First-principles data

* copper(II) arsenate (Cu3(AsO4)2) in P-1: r²SCAN E_f -1.1 eV/atom [expt.: Cu3(AsO4)2 (P21/c): formation enthalpy -1522.6 kJ/mol, or -1.2139 eV/atom (298 K)]
* PdCuF6 in R-3: r²SCAN E_f -1.6 eV/atom
* SnMgK2S4 in I-4: r²SCAN E_f -1.2 eV/atom
* zinc-blende beryllium selenide in F-43m: r²SCAN E_f -0.9 eV/atom
* divanadium hydride (V2H) in Ibam: r²SCAN E_f -0.2 eV/atom
* SrLi4 in I4/mmm: r²SCAN E_f 0.0 eV/atom
* KMnPO4·H2O in Pmn21: r2SCAN+U E_f -2.1 eV/atom
* MnLaBaH6 in P4/nmm: GGA-PBE E_f -0.5 eV/atom
* cubic potassium hexabromostannate: rev-vdW-DF2 E_f -1.2 eV/atom [expt.: K2SnBr6 (phase not stated): formation enthalpy -1218 kJ/mol (298 K)]
* GdPd6Ag in Fm-3m: r²SCAN E_f -0.4 eV/atom
* Sn5Cu4K4Sb7 in R3m: r²SCAN E_f -0.2 eV/atom
* CoBeSi in I4mm: r²SCAN E_f -0.3 eV/atom
* NiPt3 in C2/m: GGA-PBEsol E_f 0.0 eV/atom
* HgAgAsTe3 in Cc: r2SCAN+rVV10 E_f -0.1 eV/atom
* Sn3NiS6 in C2/m: r²SCAN E_f -0.4 eV/atom
* V2OTe2 in I4/mmm: r2SCAN+rVV10 E_f -1.2 eV/atom
* Li2RbBr3 in Cmc2_1: r²SCAN E_f -1.8 eV/atom
* PtCsAs3 in Cmcm: r2SCAN+rVV10 E_f -0.2 eV/atom
* P2BrCl7 in Cm: r2SCAN+rVV10 E_f -0.7 eV/atom
* K3TiCl2F4 in I-4m2: r2SCAN+U E_f -3.0 eV/atom
* Rh2RuFe3 in P-3m1: r²SCAN E_f -0.2 eV/atom
* GaIn2Mn3Y3 in P-62m: r²SCAN E_f -0.4 eV/atom
* Cr2Ti in R-3m: r²SCAN E_f 0.1 eV/atom
* Ag2PdCl4 in Cmce: r²SCAN E_f -0.7 eV/atom